DFT results

cubic tungsten monoxide (WO) [Pm-3m]; WC; volume 12 Å³/atom